Compound & System & Functional & Result \\
\hline
GaN(10$\bar{1}$0) slab with a single H adsorbed on every top-layer N and a single NH$_2$ on every top-layer Ga & band of the wag of NH2 bonded to Ga (mixed with the rock of NH2 bonded to Ga; 6 modes per cell), supercell cross-section 1.0 nm² & DFT-PBEsol & intensity-weighted harmonic frequency ΣI_iω_i/ΣI_i 698 1/cm \\
gaseous NiCl(OH) & name: chloro(hydroxo)nickel & ωB97X-D3(BJ) & vibrational wavenumber in the harmonic approximation (mode 1 out of 6, lowest first) 114 1/cm; vibrational wavenumber in the harmonic approximation (mode 2 out of 6, lowest first) 161 1/cm; vibrational wavenumber in the harmonic approximation (mode 3 out of 6, lowest first) 396 1/cm; vibrational wavenumber in the harmonic approximation (mode 4 out of 6, lowest first) 490 1/cm; vibrational wavenumber in the harmonic approximation (mode 5 out of 6, lowest first) 764 1/cm; vibrational wavenumber in the harmonic approximation (mode 6 out of 6, lowest first) 3944 1/cm \\